With TASK, we obtain for V_O–S complex near the a-HfO₂/a-In₂O₃ interface (1.0 Å into the amorphous HfO2 from interface 1) (remark: one site in one model; one charge is only metastable; the same calculation in HSE06 missed its lab check) an Et − Ev (+3/+2), a-In₂O₃ of -0.23 eV and an Et − Ev (+2/+1), a-In₂O₃ of 2.25 eV.